Simulation summary

## C-type yttrium oxide, Zn at the Y position, charge +1, spin 1, on the Y site with 6 O at a mean 2.28 Å, about C2 symmetry, nucleus: Y with 6 O at 2.23 to 2.36 Å, 2.36 Å from the atom with the most spin, mean of 2 alike
r2SCAN on HSE06 geometries results
remark: a lower, rearranged state exists; the isotropic part lacks core polarization
⁸⁹Y Fermi contact coupling a_iso: 2.55 MHz
anisotropic ⁸⁹Y hyperfine parameter b (A∥ = a + 2b): 0.16 MHz